With GGA-PBEsol, we obtain for the band of the O-H stretch of OH bonded to Si (2 modes per cell) at the reacting site before the step O-H* + Si(nPr)(OMe)3 → O-Si(OMe)3* + C3H8 on OH-terminated amorphous SiO2 (4.1 OH nm⁻²) (1.5 nm² per periodic cell) (remark: such values missed their lab check in r2SCAN+rVV10; one small patch, and a learned potential made the glass) an intensity-weighted ⟨ν̃_harm⟩ of 3743 cm⁻¹.